| Compound | Symmetry | System | Theory | Strain energy E_s [meV/atom] | Shear stress [GPa] |
|---|---|---|---|---|---|
| In2GaAl3N6 | Cm | +4.5% [100]/[010] shear strain | PBEsol | 6.182 | 3.624 |